First-principles data

gas-phase ligand-exchange reaction Pt(CH₂CHCH₂)₂ + SiCl(CH₃)₃ → Pt(CH₂CHCH₂)Cl + Si(CH₂CHCH₂)(CH₃)₃ by PW6B95-D3(BJ)//ωB97X-D3(BJ) (remark: not checked against measurements; a run didn't converge; part of the path wasn't followed, so the barrier may be higher) → H(TS) − ΣH(isolated starting reactants) at 298 K for step 1 of 2 on the singlet path 90.5 kJ mol⁻¹
amorphous Si₂N₂O surface bearing 1.7 NH₂ groups, 3.4 OH groups and 3.4 NH groups per square nanometer, etch step (*N)(*O)2Si(NH2) + HF(g) → (*N)(*O)SiF(NH2) + *OH (HF breaking the Si-O back bond, with a neighbouring group of the surface as the proton's relay), fourfold-coordinated Si, initially 1.63/1.64 Å from its O neighbors and 1.71/1.72 Å from its N neighbors, 1.63 Å bond dissociates, 1.18 nm² simulation cell by transition-state theory on r²SCAN+rVV10 (remark: this method missed its lab check on barriers; its edge-sharing tetrahedra may be unusually reactive; one patch of a glass that a learned potential made; one site of one small amorphous model; the surface is metastable, as it has a lower form) → base-10 logarithm of the reaction rate in s⁻¹ per unoccupied site, starting from the gaseous reactant at 1 Torr and 250 °C -5.9, base-10 logarithm of the reaction rate in s⁻¹ per unoccupied site, starting from the gaseous reactant at 1 Torr and 600 °C -2.6, common logarithm of the rate coefficient in s⁻¹ for crossing the barrier from the adsorbed state at 25 °C -17.0, common logarithm of the rate coefficient in s⁻¹ for crossing the barrier from the adsorbed state at 250 °C -4.1, common logarithm of the rate coefficient in s⁻¹ for crossing the barrier from the adsorbed state at 600 °C 2.9